First-principles data

Ga₄CuNiMg₂ in #38 | r²SCAN | mean atomic volume: 15.5 Å³/atom
TbKO₂ in #166 | r²SCAN | E_form: -3.01 eV/atom
C10H8Cl2N2S2Sn in C2/c | r2SCAN+rVV10 | zz component of the N electric-field-gradient tensor in its principal axis system: -3.99 ×10²¹ V/m² | asymmetry parameter of the electric field gradient at N: 0.60 | N quadrupolar coupling magnitude: 1.97 MHz | N NQR frequency ν_NQR (highest line): 1.77 MHz | zz component of the Sn electric-field-gradient tensor in its principal axis system: -8.36 ×10²¹ V/m² | asymmetry parameter of the electric field gradient at Sn: 0.07
Nb₅Sc in #65 | r²SCAN | 3d-projected electron count per Sc site in the occupied bands: 1.8 | occupied Sc 3d band center relative to the Fermi level: -1.28 eV | 4d-projected electron count per Nb site in the occupied bands: 4.3 | occupied Nb 4d band center relative to the Fermi level: -1.63 eV